Computed values

crystal; functional; magnitude of the imaginary frequency at the transition state [cm⁻¹]; C···H separation in the TS structure for the bond undergoing scission [Å]; Sn···C separation in the TS structure for the bond undergoing scission [Å]; internuclear distance of the partially formed Sn-H bond in the activated complex [Å]
gas-phase reaction Sn(vinyl)Cl3 → SnHCl3 + C2H2; PBE0-D3(BJ); 1029; 1.647; 2.336; 1.812